{"formula": "gaseous CF2Br", "case": "name: bromodifluoromethyl radical", "xc": "PBE0-D3(BJ)//ωB97X-D3(BJ)", "remark": "not checked against measurements", "ionisation energy (vertical) [eV]": 9.80, "vertical EA [eV]": 0.65, "electron affinity (adiabatic) [eV]": 2.05, "vertical electron detachment energy of the anion [eV]": 3.57}
{"formula": "Si0.5Ge0.5(100)(2×1) with two H per dimer (one on each atom)", "case": "etch step (*Si)SiF3 + HF(g) + H2O(g) → *SiH + H2O(g) + SiF4(g) (HF breaking the last Si-Si back bond, with H2O as the proton's relay; once the site has reacted with 2 HF), at the Si initially coordinated to three F (1.58, 1.59, 1.59 Å) and one Si (2.33 Å), cleavage of its 2.33 Å bond, 1.22 nm² surface cell", "xc": "r2SCAN+rVV10", "remark": "this method missed its lab check on barriers; a higher saddle may lie on the way; may include the relief of strain in an etched pit; one random arrangement of the alloy; the saddle covers only a later part of the step; the saddle covers only part of the step", "reverse barrier height measured from the adsorbed product state [eV]": 2.59}
{"formula": "[Zn(C2H3N3)(H2O)5]²⁺(aq)", "case": "octahedral, singlet, ligand bound by 1 ring N, protonated at ring N; ligand, in any protonation state: 1,2,3-triazole", "xc": "ωB97M-V/SMD//B3LYP-D4 with 12 explicit outer waters", "summed IAO partial charge of the outer waters [e]": 0.51}
{"formula": "Ti-decorated Σ11 (113)[1-10] STGB of FCC Ir", "case": "with 1.17 solute atoms per square nanometre", "xc": "DFT-PBEsol", "remark": "the same calculation in r2SCAN missed its lab check; the solute's site lies off the boundary plane", "minimum segregation energy over all sites, relative to the most stable bulk Ir site (negative if bound) [eV]": 0.00}
{"formula": "cubic scandium(III) oxide", "case": "vacancy-hydrogen pair (V(Sc)–H(i)), charge -2, on the Sc site with 6 O at 2.08 to 2.16 Å, atom: O with 1 H at 0.99 Å and 3 Sc at 2.17 to 2.23 Å, 1.0 Å from the defect", "xc": "r2SCAN ΔSCF", "remark": "such values missed their lab check", "E_B(O 1s) − E_B(O 1s, perfect crystal) [eV]": 1.12, "initial-state term of ΔE_B(O 1s) (defective minus perfect crystal) [eV]": 0.37, "screening contribution to the O 1s binding-energy shift with respect to the pristine crystal [eV]": 0.75}
{"formula": "SiO2(101) (α-cristobalite, single SiOH: 4.9 nm⁻²)", "case": "C atom (in C4H11N2, which has no bond to the surface; bonded to 2 N and C) of reacted N,N'-dimethylacetamidine (turned into C4H11N2 (with H from the slab, with no bond to the surface)), coverage 0.61 × 10¹⁴ cm⁻²", "xc": "PBEsol ΔSCF on r2SCAN+rVV10 geometries", "remark": "its lab check passed, but had no case like this; other products may be lower; less sure, as electrons probably drifted into a level that the hole pulls down", "E_B(C 1s) (adsorbate-free surface E_vac = 0, calibrated to one experimental line) [eV]": 293.65}
{"formula": "am-InGaZnO4", "case": "Zn atom (neighbours O at 1.94, 1.96 and 2.08 Å; H at 1.58 Å; nearest metal Zn at 3.02 Å; 1.58 Å from the defect) at interstitial H (charge -1; as H on metal; nearest metals Zn at 1.6 Å, Zn at 1.7 Å, Zn at 3.0 Å, Ga at 3.1 Å and Zn at 3.2 Å)", "xc": "HSE06 ΔSCF on r2SCAN geometries", "remark": "not checked against measurements; a learned potential made the glass; usually not the lowest form at this charge; without the cell's charged background, about 0.2 eV higher per unit of positive charge", "Zn 2p BE shift vs. mean Zn BE of the defect-free film [eV]": -0.30}
{"formula": "e + FeH2(CO)2 → H + FeH(CO)2+ + 2e (dissociative ionization, gas phase)", "xc": "ωB97M-V//ωB97X-D3(BJ)", "remark": "not checked against measurements; a ground state's spin is unsure; a structure keeps a stray imaginary mode", "reaction threshold energy from thermochemistry at 0 K [eV]": 9.81}
{"formula": "In-Ga-Zn oxide (amorphous, 3:1:2 metal atomic ratio)", "case": "Zn atom (bonded to 5 O; 3.92 Å from the defect) at an O vacancy holding two H (charge 0; as two H on metals; the missing O was bonded to 2 In, 1 Ga and 1 Zn; nearest metals In at 2.1 Å, In at 2.1 Å, Ga at 2.3 Å, Zn at 2.8 Å and Ga at 3.3 Å)", "xc": "LAK on r2SCAN geometries", "remark": "such values missed their lab check; a learned potential made the glass; includes a lasting rearrangement of the glass; the sign means little, as η is near 1", "C_Q (e²qQ/h) of ⁶⁷Zn [MHz]": 26.4}
{"formula": "superlattice built from repeated rutile TiO2/GeO2 (001) bilayers", "case": "1 and 3 cation planes in turn, stress-free, space group Cmmm, the ideal rutile cell's axes a ≤ b", "xc": "r2SCAN+rVV10", "remark": "this method missed its lab check; undoped rutile TiO2 comes out much too soft", "soft phonon frequency for polarization along a [cm⁻¹]": 134, "soft-mode wavenumber along b [cm⁻¹]": 134, "soft-mode frequency along the c axis [cm⁻¹]": 421, "fractional soft-mode contribution to ε_ion along a": 0.24, "ratio of the soft-mode dielectric strength to the ionic permittivity along b": 0.24, "fractional soft-mode contribution to ε_ion along c": 0.11}
{"formula": "alpha-Ga2O3", "sg": "R-3c", "case": "Zr on Ga's site, charge +1, no free-carrier scattering, 1e20 defects/cm³, averaged over directions", "xc": "HSE06 (partly with r2SCAN force constants) + T-matrix and Boltzmann transport", "remark": "the same calculation in r2SCAN missed its lab check on dopants that give free carriers; the defect's scattering is probably a little low", "phonon heat conductivity at a temperature of 200 K [W m-1 K-1]": 22.4, "phonon heat conductivity at a temperature of 400 K [W m-1 K-1]": 10.1, "phonon heat conductivity at a temperature of 600 K [W m-1 K-1]": 6.71}
{"formula": "cobalt (Co)", "sg": "P63/mmc", "case": "(0001) cleavage with Ni replacing Co atoms at the fracture plane, 1 Ni per 4 primitive in-plane unit cells (planar density 4.78 × 10¹⁴ cm⁻²), electrically neutral cell, fracture plane between layers initially 1.98 Å apart", "xc": "RPBE on rescaled PBEsol geometries", "remark": "the same calculation in PBEsol missed its lab check", "E_seg per Ni atom (bulk → relaxed cleavage surface, negative values weaken cohesion) [eV]": -0.07, "relative change in relaxed work of separation with respect to the pure crystal [%]": -1.3}